First-principles data

crystal; case; theory; remark; shortest bond from adsorbate Nb to surface Rh [Å]; shortest bond from adsorbate Cl to surface Rh [Å]; largest change in Nb-Cl bond length on adsorption [Å]
NbCl5 adsorbed on bare Rh(111); coverage 1.01 per nm², intact; r²SCAN+rVV10; at best metastable, as a reacted form is lower in r2SCAN+rVV10; 2.42; 2.38; 0.370